Simulation summary

- rubidium praseodymium sulfide RbPrS2 [R-3m], negative charge carriers (e⁻): HSE06 Seebeck coefficient S at T = 900 K and doping concentration 1e+18 cm⁻³ -677 uV/K, Seebeck coefficient S at T = 900 K and doping concentration 1e+19 cm⁻³ -479 uV/K, Seebeck coefficient S at T = 900 K and doping concentration 1e+20 cm⁻³ -284 uV/K, Seebeck coefficient S at T = 900 K and doping concentration 1e+21 cm⁻³ -115 uV/K